Calculated properties

Crystal & Symmetry & Case & Method & Remark & Integrated spin magnetization in the atom's Voronoi volume [electrons] \\
\hline
diamond cubic silicon & - & interstitial Ru (Ruᵢ), charge +1, spin 1/2, about D2d symmetry, nucleus: Si with 4 Si at 2.36 Å, 6.11 Å from the atom with the most spin, mean of 8 alike & PBEsol on HSE06 geometries & - & 0.006 \\
4H-SiC & P63mc & Cr on Si's site, 4H polytype, charge +1, spin 1/2, on the hexagonal site of Si, about C1 symmetry, nucleus: Si with 4 C at 1.87 to 1.91 Å, 3.1 Å from the atom with the most spin, the higher in isotropic coupling's size of 2 such & DD-PBE0 on HSE06 geometries & - & 0.009 \\
monoclinic HfO2 & P21/c & interstitial Ta, charge -2, spin 1/2, about C1 symmetry, nucleus: Hf with 7 O at 2.03 to 2.24 Å, 5.23 Å from the atom with the most spin & r²SCAN on HSE06 geometries & this charge is never the stable one & 0.015 \\
α-quartz silica & - & N-P pair (NO–PSi), charge +1, spin 1/2, about C1 symmetry, nucleus: Si with 3 O at 1.60 Å and 1 N at 1.75 Å, 1.75 Å from the atom with the most spin & r²SCAN on HSE06 geometries & - & -0.005 \\